At the HSE06 on r2SCAN+rVV10 geometries level, a free-standing (011) film of 8 cation layers cut from polar orthorhombic (Pca21) ZrO2 (polar axis c, with 1 × (3 O replaced by 2 N) on each face per 38 Å² cell) (remark: not checked against measurements; it may have no barrier to the lower form; only metastable; the k-mesh can miss a band edge) shows an IP of the P+ surface of 4.99 eV, a VBM depth below the vacuum level of the negative polar face of 6.04 eV, an EA of the positively polarized surface of 1.81 eV, a P− surface electron affinity of 2.86 eV and a calculated bandgap energy (counting any surface states) of 3.19 eV.